Computed values

We ran r²SCAN shifted to the HSE06 gap on ZnSn(BO₃)₂ (R-3) and found that its refractive index at long wavelengths is 1.80, its electronic permittivity is 3.25, its refractive index at 589 nm is 1.82, its birefringence at long wavelengths is 0.081, its birefringence at 589 nm is 0.085 and its Abbe number is 57.
We ran r²SCAN+U shifted to the HSE06 gap on NiGa₂GeO₆ (C2/c) and found that its refractive index at long wavelengths is 1.90, its electronic permittivity is 3.62, its refractive index at 589 nm is 1.93, its birefringence at long wavelengths is 0.034, its birefringence at 589 nm is 0.033 and its Abbe number is 38.